| Compound | Symmetry | System | Functional | Computed band gap [eV] | experiment |
|---|---|---|---|---|---|
| NbVAu | Cmmm, orthorhombic | - | vdW-DF-cx | 0.00 | - |
| Mn2AuN | R-3m | (11-20) surface, 7.2 Å film | HISS | 0.00 | - |
| Ta2AlO6 | P42/mnm, tetragonal | - | HSE03 | 0.00 | - |
| YScRu3Ni | R3m, rhombohedral | - | PBEsol | 0.00 | - |
| Sc2Fe2CSn2 | C2/m, monoclinic | (010) facet, 6.7 Å thick film | HSE06 | 0.00 | - |
| LaB4C4 | P-6m2, hexagonal | - | MS2 | 0.00 | - |
| ZnAlSbTe | R3m, rhombohedral | (11-20) facet, 8.7 Å thick film | LDA | 1.33 | - |
| TiCuSn4 | P4/mcc, tetragonal | (101) facet, 6.3 Å thick film | HSE06 | 0.00 | - |
| Ta10Ge7 | P-31m, trigonal | (11-20) facet, 7.7 Å thick film | r2SCAN | 0.00 | - |
| AlAsSiS | P3m1, trigonal | - | evGW0@r2SCAN | 2.22 | - |
| SrRhO6I | P312, trigonal | (11-20) facet, 10.4 Å thick film | r2SCAN | 1.10 | - |
| Ti3MoRh2 | P-3m1, trigonal | (10-10) facet, 3.8 Å thick film | HSE06 | 0.00 | - |
| V5Ge | Cmmm, orthorhombic | (100) facet, 8.2 Å thick film | HSE06 | 0.00 | - |
| GaSn2Bi | I-42d, tetragonal | (110) facet, 4.5 Å thick film | mBEEF | 0.00 | - |
| Sc2Hf2N3 | C2/m, monoclinic | - | HISS | 0.00 | - |
| YbIn | Pm-3m | - | PBEsol | 0.00 | - |
| BaHOBr | Pnma, orthorhombic | (010) facet, 8.6 Å thick film | HSEsol+SOC | 5.25 | - |
| Sr2MgNiIn6 | P-3m1, trigonal | (10-10) facet, 17.9 Å thick film | PBEsol | 0.00 | - |
| Ni5As | C2/m, monoclinic | (110) facet, 4.1 Å thick film | HSE06 | 0.00 | - |
| Ba3Se2Po | P-3m1 | (11-20) surface, 9.5 Å film | r2SCAN | 1.99 | - |
| Rh4NiZn | C2/m, monoclinic | (100) facet, 13.0 Å thick film | r2SCAN+rVV10 | 0.00 | - |
| TaAl | I41/amd, tetragonal | - | r2SCAN | 0.00 | TaAl (phase not stated): band gap = 0 eV (metallic, no gap) |
| KNa2YBr6 | R3 | - | SCAN | 5.06 | - |
| TiPt2 | - | (010)-oriented film, ~8 Å thick, outermost Pt replaced by Ag | PBEsol | 0.00 | - |